First-principles data

r2SCAN+rVV10 gives a t-ZrO2 (101) slab in vacuum (P42/nmc, 6 cation layers) (indexed with a = 3.6 Å, b = 3.6 Å, c = 5.2 Å, no adsorbates, Ga-doped in the first cation layer, 2 Ga on Zr sites and 1 O vacancy per 45 Å² cell) (remark: not checked against measurements) a solution energy (taking up β-Ga2O3 and giving off monoclinic ZrO2) of 0.396 eV per Ga and a change on doping in the vacuum-level step (face near the dopants minus far face) of 0.14 eV.
PBEsol on r2SCAN+rVV10 geometries gives a free-standing (101) film of 6 cation layers cut from tetragonal (P42/nmc) Hf0.5Zr0.5O2 (indexed on a 3.6 × 3.6 × 5.2 Å cell, Hf and Zr in alternate planes, bare, doped with 2 Ga for Hf and 1 O vacancy per 45 Å² cell, dopants in the second cation layer) (remark: not checked against measurements; the doped film is only metastable) a solution energy (taking up β-Ga2O3 and giving off monoclinic HfO2) of 0.454 eV per Ga and a change on doping in the vacuum-level step (face near the dopants minus far face) of -0.74 eV.
r2SCAN+rVV10 gives an unsupported (0001) nanosheet of 7 cation layers taken from the wurtzite polymorph of ZnO (P6_3mc) (2×2 cell, with 2 × (OH⁻ added on the positive face and H⁺ added on the negative face), doped with 1 Ga for Zn and 1 N for O per 36 Å² cell, dopants in the outermost cation layer at the polarization's negative face) (remark: not checked against measurements) a solution energy (taking up β-Ga2O3 and NH3 and giving off wurtzite ZnO and H2O) of 0.247 eV per Ga.